DFT results

## AlSi₂ (R-3m, No. 166)
DFT (PBEsol) results
highest Γ-point phonon frequency of the simulation cell: 401.4 cm-1

## LiTaO3 (P4/mbm)
DFT-LDA results
highest Γ-point phonon frequency of the simulation cell: 913.0 cm-1

## Ba4Ge2Se4Te3S (Pm)
MACE-MPA-0 (machine-learned potential) results
highest Γ-point phonon frequency of the simulation cell: 354.8 cm-1
energy of mixing ΔE_mix (reference states: Ba₂GeSe₂Te₂ and Ba₂GeSe₂S₂, both in space group P21/m): 5.557 meV per atom

## ordered BeTe₀.₇₅Se₀.₂₅ (P-43m, No. 215)
DFT (PBEsol) results
highest Γ-point phonon frequency of the simulation cell: 567.0 cm-1
energy of mixing ΔE_mix (reference states: BeTe and BeSe, both in space group F-43m): 26.34 meV per atom

## Si₃GeN₄O₂ (P1, No. 1)
DFT-LDA results
highest Γ-point phonon frequency of the simulation cell: 1070 cm-1
energy of mixing ΔE_mix (reference states: Si₂N₂O and Ge₂N₂O, both in space group Cmc21): 1.326 meV per atom

## Ca₃CdF₈ (Pm-3m, No. 221)
DFT (PBE) results
highest Γ-point phonon frequency of the simulation cell: 379.5 cm-1
energy of mixing ΔE_mix (reference states: CaF₂ and CdF₂, both in space group Fm-3m): 1.139 meV per atom

## ordered Mg₀.₇₅Zn₀.₂₅O (Pm-3m, No. 221)
DFT (PBE) results
highest Γ-point phonon frequency of the simulation cell: 505.7 cm-1
energy of mixing ΔE_mix (reference states: ZnO and MgO, both in space group Fm-3m): -3.771 meV per atom

## SnGeSi2O8 (Imm2)
SevenNet-l3i5 (machine-learned potential) results
highest Γ-point phonon frequency of the simulation cell: 870.1 cm-1

## Sr₂HfTiO₆ (I4/m, No. 87)
MACE-MPA-0 (machine-learned potential) results
highest Γ-point phonon frequency of the simulation cell: 795.3 cm-1

## TaNb3 (Fm-3m)
MACE-MPA-0 (machine-learned potential) results
highest Γ-point phonon frequency of the simulation cell: 200.3 cm-1
mixing energy relative to Nb and Ta in the Im-3m structure: 0.882 meV per atom

## ordered Cs₀.₅K₀.₅Cl (P4/mmm, No. 123)
DFT (PBE) results
highest Γ-point phonon frequency of the simulation cell: 137.2 cm-1
energy of mixing ΔE_mix (reference states: KCl and CsCl, both in space group Fm-3m): 36.91 meV per atom

## ordered Hf₀.₅Ti₀.₅O₂ (I4₁/amd, No. 141)
SevenNet-l3i5+D3(BJ) (machine-learned potential) results
highest Γ-point phonon frequency of the simulation cell: 895.0 cm-1

## ordered CdS₀.₇₅Te₀.₂₅ (Pmm2, No. 25)
DFT-LDA results
highest Γ-point phonon frequency of the simulation cell: 288.5 cm-1

## Ag4IBr3 (Pm-3m)
vdW-DF2 results
highest Γ-point phonon frequency of the simulation cell: 107.8 cm-1
energy of mixing ΔE_mix (reference states: AgBr and AgI, both in space group Fm-3m): 6.136 meV per atom

## ordered Ge₀.₅Sn₀.₅O₂ (P2₁, No. 4)
DFT (PBE) results
highest Γ-point phonon frequency of the simulation cell: 857.6 cm-1

## Sb₂S₂Te (C2/m, No. 12)
r²SCAN+rVV10 results
highest Γ-point phonon frequency of the simulation cell: 261.0 cm-1